## clean a-HfO₂ surface, MoCl5 adsorbed on a full inhibitor layer of (dimethylamino)trimethylsilane (bound by SiMe3(NMe2) → SiC3H9* + C2H6N*; 0.8 per nm²), at a gas pressure of 10 Pa, in a 1.19 nm² simulation cell
transition-state theory on HSE06-D3(BJ)//r2SCAN+rVV10 results
remark: not checked against measurements; one patch of a glass that a learned potential made; with estimated vibrations
log10(equilibrium coverage) of the molecularly adsorbed species at 400 °C, as a fraction of sites and with reactions neglected: 0.0

## bare TiN(100), MoCl5 adsorbed on a full inhibitor layer of methanethiol (bound by MeSH → CH3S* + ½ H2; 6.2 per nm²), 1.78 nm² cell, gas at 10 Pa
transition-state theory on rev-vdW-DF2//r2SCAN+rVV10 results
remark: not checked against measurements; it binds more strongly between the inhibitors; its electronic state is in doubt; the adsorbed precursor is ionized, so this holds only at about one per cell; with estimated vibrations
log10(equilibrium coverage) of the molecularly adsorbed species at 400 °C, as a fraction of sites and with reactions neglected: -5.3

## bare Mo(110) surface, MoCl5 adsorbed on a full inhibitor layer of trimethoxy(phenyl)silane (bound by SiPh(OMe)3 → SiC9H13O3* + ½ H2; 1.3 per nm²), at a gas pressure of 10 Pa, in a 1.54 nm² simulation cell
transition-state theory on r2SCAN+rVV10 results
remark: not checked against measurements; with estimated vibrations
log10(equilibrium coverage) of the molecularly adsorbed species at 400 °C, as a fraction of sites and with reactions neglected: 0.0

## bare W(110) surface, H2O adsorbed on a full inhibitor layer of hexanethiol (bound by HexSH → C6H13S* + ½ H2; 6.1 per nm²), at a gas pressure of 10 Pa, in a 1.48 nm² simulation cell
transition-state theory on rev-vdW-DF2//r2SCAN+rVV10 results
remark: r2SCAN+rVV10 missed its lab check on layers' densities and losses; includes a rearrangement of the surface; the reference surface relaxed to a lower form
log10(equilibrium coverage) of the molecularly adsorbed species at 250 °C, as a fraction of sites and with reactions neglected: -11.7

## non-crystalline SiO₂ with 4.1 surface OH groups per square nanometer, Hf(NO3)4 adsorbed, at a gas pressure of 10 Pa, in a 1.45 nm² simulation cell
transition-state theory on rev-vdW-DF2//r2SCAN+rVV10 results
remark: not checked against measurements; one patch of a glass that a learned potential made; the slab has a lower form
log10(equilibrium coverage) of the molecularly adsorbed species at 250 °C, as a fraction of sites and with reactions neglected: -4.9

## bare Pt(111), tetrakis(dimethylamido)hafnium adsorbed on a full inhibitor layer of acetylacetone (enol) (bound by Hacac → C5H7O2* + ½ H2; 2.4 per nm²), less one molecule per cell,, 1.67 nm² cell, gas at 10 Pa
transition-state theory on optB88-vdW//r2SCAN+rVV10 results
remark: not checked against measurements; with estimated vibrations
log10(equilibrium coverage) of the molecularly adsorbed species at 250 °C, as a fraction of sites and with reactions neglected: -3.1

## bare Ru(0001) surface, tricarbonyl(trimethylenemethane)ruthenium adsorbed on a full inhibitor layer of aniline (bound by aniline → C6H6N* + ½ H2; 1.9 per nm²), less one molecule per cell,, at a gas pressure of 10 Pa, in a 1.57 nm² simulation cell
transition-state theory on rev-vdW-DF2//r2SCAN+rVV10 results
remark: not checked against measurements; with estimated vibrations
log10(equilibrium coverage) of the molecularly adsorbed species at 250 °C, as a fraction of sites and with reactions neglected: 0.0

## amorphous TiO2 with 4.1 OH per nm², HfCl4 adsorbed on a full inhibitor layer of trimethoxy(propyl)silane (bound by Si(nPr)(OMe)3 + H* → SiC5H13O2* + CH4O; 2.0 per nm²), 1.46 nm² cell, gas at 10 Pa
transition-state theory on optB88-vdW//r2SCAN+rVV10 results
remark: not checked against measurements; it binds more strongly between the inhibitors; one patch of a glass that a learned potential made; with estimated vibrations
log10(equilibrium coverage) of the molecularly adsorbed species at 250 °C, as a fraction of sites and with reactions neglected: -1.1